First-principles data

## Li6SeBr2Cl2 (C2/m)
r2SCAN shifted to the HSE06 gap results
onset of direct absorption at 1 per μm: 4.83 eV
calculated onset above band gap: 0.14 eV
onset of direct absorption at 10 per μm: 5.76 eV
direct absorption at 589 nm: 0.00 per μm
efficiency of an ideal solar cell 0.5 μm thick by direct absorption: 0.0 %

## triclinic Bi4V2O11 (P1)
r2SCAN shifted to the HSE06 gap results
onset of direct absorption at 1 per μm: 4.14 eV
calculated onset above band gap: 0.05 eV
onset of direct absorption at 10 per μm: 4.35 eV
direct absorption at 589 nm: 0.00 per μm
efficiency of an ideal solar cell 0.5 μm thick by direct absorption: 0.0 %

## trigonal TlPuVCl6 (P-31c)
r2SCAN+U+rVV10 shifted to the HSE06 gap results
onset of direct absorption at 1 per μm: 2.80 eV
calculated onset above band gap: 0.05 eV
onset of direct absorption at 10 per μm: 2.95 eV
direct absorption at 589 nm: 0.00 per μm
efficiency of an ideal solar cell 0.5 μm thick by direct absorption: 5.1 %

## monoclinic C12H6Cl4 (C2/c)
r2SCAN+rVV10 shifted to the HSE06 gap results
onset of direct absorption at 1 per μm: 4.18 eV
calculated onset above band gap: 0.18 eV
onset of direct absorption at 10 per μm: 4.40 eV
direct absorption at 589 nm: 0.00 per μm
efficiency of an ideal solar cell 0.5 μm thick by direct absorption: 0.0 %

## monoclinic RbKWS4 (P21/m)
r2SCAN+rVV10 shifted to the HSE06 gap results
onset of direct absorption at 1 per μm: 2.88 eV
calculated onset above band gap: 0.06 eV
onset of direct absorption at 10 per μm: 3.15 eV
direct absorption at 589 nm: 0.00 per μm
efficiency of an ideal solar cell 0.5 μm thick by direct absorption: 5.9 %

## C5H4O3 (P212121)
r2SCAN+rVV10 shifted to the HSE06 gap results
onset of direct absorption at 1 per μm: 4.98 eV
calculated onset above band gap: 0.00 eV
onset of direct absorption at 10 per μm: 5.04 eV
direct absorption at 589 nm: 0.00 per μm
efficiency of an ideal solar cell 0.5 μm thick by direct absorption: 0.0 %

## monoclinic Rb2BiHBr6 (Cm)
r2SCAN shifted to the HSE06 gap with spin–orbit coupling results
onset of direct absorption at 1 per μm: 3.34 eV
calculated onset above band gap: 0.24 eV
onset of direct absorption at 10 per μm: 3.37 eV
direct absorption at 589 nm: 0.00 per μm
efficiency of an ideal solar cell 0.5 μm thick by direct absorption: 1.9 %

## C22H36F8I2N2O2 (P-1)
r2SCAN+rVV10 shifted to the HSE06 gap results
onset of direct absorption at 1 per μm: 3.08 eV
calculated onset above band gap: 0.03 eV
onset of direct absorption at 10 per μm: 3.88 eV
direct absorption at 589 nm: 0.00 per μm
efficiency of an ideal solar cell 0.5 μm thick by direct absorption: 0.7 %

## trigonal Na3RhCl6 (P-31c)
r2SCAN shifted to the HSE06 gap results
onset of direct absorption at 1 per μm: 3.71 eV
calculated onset above band gap: 0.09 eV
onset of direct absorption at 10 per μm: 3.84 eV
direct absorption at 589 nm: 0.00 per μm
efficiency of an ideal solar cell 0.5 μm thick by direct absorption: 0.6 %

## tetragonal RaU2O7 (I41/amd)
r2SCAN shifted to the HSE06 gap with spin–orbit coupling results
onset of direct absorption at 1 per μm: 3.81 eV
calculated onset above band gap: 0.16 eV
onset of direct absorption at 10 per μm: 4.20 eV
direct absorption at 589 nm: 0.00 per μm
efficiency of an ideal solar cell 0.5 μm thick by direct absorption: 0.3 %

## tetragonal K2BaPa2O7 (I4/mmm)
r2SCAN shifted to the HSE06 gap results
onset of direct absorption at 1 per μm: 5.47 eV
calculated onset above band gap: 0.44 eV
onset of direct absorption at 10 per μm: 6.03 eV
direct absorption at 589 nm: 0.00 per μm
efficiency of an ideal solar cell 0.5 μm thick by direct absorption: 0.0 %

## monoclinic Na2ErYS4 (P2/m)
r2SCAN shifted to the HSE06 gap results
remark: 4f levels left out
onset of direct absorption at 1 per μm: 4.09 eV
calculated onset above band gap: 0.84 eV
onset of direct absorption at 10 per μm: 4.14 eV
direct absorption at 589 nm: 0.00 per μm
efficiency of an ideal solar cell 0.5 μm thick by direct absorption: 0.0 %

## monoclinic C11H11ClN4O2 (Cc)
r2SCAN+rVV10 shifted to the HSE06 gap results
onset of direct absorption at 1 per μm: 4.10 eV
calculated onset above band gap: 0.01 eV
onset of direct absorption at 10 per μm: 4.10 eV
direct absorption at 589 nm: 0.00 per μm
efficiency of an ideal solar cell 0.5 μm thick by direct absorption: 0.0 %

## monoclinic Co6OF11 (C2)
r2SCAN+U shifted to the HSE06 gap results
onset of direct absorption at 1 per μm: 2.84 eV
calculated onset above band gap: 0.21 eV
onset of direct absorption at 10 per μm: 2.88 eV
direct absorption at 589 nm: 0.00 per μm
efficiency of an ideal solar cell 0.5 μm thick by direct absorption: 5.5 %

## Cs2Y2ZrS6 (C2/m)
r2SCAN+rVV10 shifted to the HSE06 gap results
onset of direct absorption at 1 per μm: 3.47 eV
calculated onset above band gap: 0.65 eV
onset of direct absorption at 10 per μm: 3.61 eV
direct absorption at 589 nm: 0.00 per μm
efficiency of an ideal solar cell 0.5 μm thick by direct absorption: 1.3 %

## triclinic TlBiMn2Cl8 (P-1)
r2SCAN+U+rVV10 shifted to the HSE06 gap results
onset of direct absorption at 1 per μm: 4.06 eV
calculated onset above band gap: 0.09 eV
onset of direct absorption at 10 per μm: 4.36 eV
direct absorption at 589 nm: 0.00 per μm
efficiency of an ideal solar cell 0.5 μm thick by direct absorption: 0.0 %

## trigonal KHgAlF6 (P-31c)
r2SCAN shifted to the HSE06 gap results
onset of direct absorption at 1 per μm: 5.80 eV
calculated onset above band gap: 0.53 eV
onset of direct absorption at 10 per μm: 6.68 eV
direct absorption at 589 nm: 0.00 per μm
efficiency of an ideal solar cell 0.5 μm thick by direct absorption: 0.0 %

## orthorhombic RbK2Tl2Cl5 (Immm)
r2SCAN shifted to the HSE06 gap with spin–orbit coupling results
onset of direct absorption at 1 per μm: 3.89 eV
calculated onset above band gap: 0.00 eV
onset of direct absorption at 10 per μm: 4.42 eV
direct absorption at 589 nm: 0.00 per μm
efficiency of an ideal solar cell 0.5 μm thick by direct absorption: 0.1 %

## CoSb2O6 (P-31m)
r2SCAN+U shifted to the HSE06 gap results
onset of direct absorption at 1 per μm: 3.71 eV
calculated onset above band gap: 0.55 eV
onset of direct absorption at 10 per μm: 4.94 eV
direct absorption at 589 nm: 0.00 per μm
efficiency of an ideal solar cell 0.5 μm thick by direct absorption: 0.5 %

## orthorhombic SrZnO2 (Pnma)
r2SCAN shifted to the HSE06 gap results
onset of direct absorption at 1 per μm: 3.90 eV
calculated onset above band gap: 0.05 eV
onset of direct absorption at 10 per μm: 4.74 eV
direct absorption at 589 nm: 0.00 per μm
efficiency of an ideal solar cell 0.5 μm thick by direct absorption: 0.1 %

## monoclinic V(C4O4)F·2H2O (P21/c)
r2SCAN+U+rVV10 shifted to the HSE06 gap results
onset of direct absorption at 1 per μm: 3.15 eV
calculated onset above band gap: 0.18 eV
onset of direct absorption at 10 per μm: 4.29 eV
direct absorption at 589 nm: 0.00 per μm
efficiency of an ideal solar cell 0.5 μm thick by direct absorption: 2.1 %

## orthorhombic BaSm2O4 (Pnma)
r2SCAN shifted to the HSE06 gap results
remark: 4f levels left out
onset of direct absorption at 1 per μm: 5.13 eV
calculated onset above band gap: 0.50 eV
onset of direct absorption at 10 per μm: 6.06 eV
direct absorption at 589 nm: 0.00 per μm
efficiency of an ideal solar cell 0.5 μm thick by direct absorption: 0.0 %

## C10H10N2O2S (Cc)
r2SCAN+rVV10 shifted to the HSE06 gap results
onset of direct absorption at 1 per μm: 4.31 eV
calculated onset above band gap: 0.00 eV
onset of direct absorption at 10 per μm: 4.46 eV
direct absorption at 589 nm: 0.00 per μm
efficiency of an ideal solar cell 0.5 μm thick by direct absorption: 0.0 %

## C10H8CoN2S2 (C2/c)
r2SCAN+rVV10 shifted to the HSE06 gap results
onset of direct absorption at 1 per μm: 3.23 eV
calculated onset above band gap: 0.02 eV
onset of direct absorption at 10 per μm: 3.25 eV
direct absorption at 589 nm: 0.00 per μm
efficiency of an ideal solar cell 0.5 μm thick by direct absorption: 2.1 %

## triclinic C8H8BrN3O2S (P-1)
r2SCAN+rVV10 shifted to the HSE06 gap results
onset of direct absorption at 1 per μm: 3.88 eV
calculated onset above band gap: 0.03 eV
onset of direct absorption at 10 per μm: 3.96 eV
direct absorption at 589 nm: 0.00 per μm
efficiency of an ideal solar cell 0.5 μm thick by direct absorption: 0.1 %

## rhombohedral Ba2CuO2Br (R-3m)
r2SCAN+rVV10 shifted to the HSE06 gap results
onset of direct absorption at 1 per μm: 3.91 eV
calculated onset above band gap: 0.09 eV
onset of direct absorption at 10 per μm: 4.63 eV
direct absorption at 589 nm: 0.00 per μm
efficiency of an ideal solar cell 0.5 μm thick by direct absorption: 0.1 %

## monoclinic Ca3MoO6 (C2/m)
r2SCAN shifted to the HSE06 gap results
onset of direct absorption at 1 per μm: 4.04 eV
calculated onset above band gap: 0.31 eV
onset of direct absorption at 10 per μm: 4.15 eV
direct absorption at 589 nm: 0.00 per μm
efficiency of an ideal solar cell 0.5 μm thick by direct absorption: 0.1 %

## triclinic Cs3LiTi7O16 (P1)
r2SCAN shifted to the HSE06 gap results
onset of direct absorption at 1 per μm: 4.60 eV
calculated onset above band gap: 0.04 eV
onset of direct absorption at 10 per μm: 4.95 eV
direct absorption at 589 nm: 0.00 per μm
efficiency of an ideal solar cell 0.5 μm thick by direct absorption: 0.0 %

## triclinic C19H14FNO2 (P-1)
r2SCAN+rVV10 shifted to the HSE06 gap results
onset of direct absorption at 1 per μm: 3.32 eV
calculated onset above band gap: 0.04 eV
onset of direct absorption at 10 per μm: 3.33 eV
direct absorption at 589 nm: 0.00 per μm
efficiency of an ideal solar cell 0.5 μm thick by direct absorption: 2.0 %

## orthorhombic NaAg(NO2)2 (Fdd2)
r2SCAN shifted to the HSE06 gap results
onset of direct absorption at 1 per μm: 3.93 eV
calculated onset above band gap: 0.15 eV
onset of direct absorption at 10 per μm: 3.98 eV
direct absorption at 589 nm: 0.00 per μm
efficiency of an ideal solar cell 0.5 μm thick by direct absorption: 0.1 %

## orthorhombic perovskite ZnGeO3
r2SCAN shifted to the HSE06 gap results
onset of direct absorption at 1 per μm: 4.59 eV
calculated onset above band gap: 0.62 eV
onset of direct absorption at 10 per μm: 5.16 eV
direct absorption at 589 nm: 0.00 per μm
efficiency of an ideal solar cell 0.5 μm thick by direct absorption: 0.0 %

## monoclinic NaBiB2O5 (C2)
r2SCAN shifted to the HSE06 gap with spin–orbit coupling results
onset of direct absorption at 1 per μm: 4.96 eV
calculated onset above band gap: 0.00 eV
onset of direct absorption at 10 per μm: 5.10 eV
direct absorption at 589 nm: 0.00 per μm
efficiency of an ideal solar cell 0.5 μm thick by direct absorption: 0.0 %